Calculated properties

When rhombohedral ordered GeS₀.₂₅Se₀.₂₅Te₀.₅ (R3m) (ε_biax = -1.5% in the (0001) plane) is calculated with PBEsol, the E_strained − E_unstrained is 3.661 meV/atom and the half-trace of the in-plane stress tensor (compression negative) is -1.702 GPa.